Ca2MnPd7P3 (space group I-4m2) by r2SCAN => formation energy -0.84 eV/atom
Li₂Ba₂CeO₅ (space group C2/m, No. 12) by HSE06 => formation energy -2.68 eV/atom
LuRuB₂ (space group Pnma, No. 62) by r2SCAN => formation energy -0.71 eV/atom
ScNi₄H₄ (space group I4/m, No. 87) by r2SCAN => formation energy -0.24 eV/atom
Zr₅NiSb₃ (space group P6₃/mcm, No. 193) by PBEsol => formation energy -0.80 eV/atom
Pd72CuSi23 (space group P1) by r2SCAN => formation energy -0.58 eV/atom
Ho₃Pd₈Sb₄ (space group Fm-3m, No. 225) by r2SCAN => formation energy -0.88 eV/atom
Ba₂NiO₄ (space group I4/mmm, No. 139) by r2SCAN => formation energy -2.09 eV/atom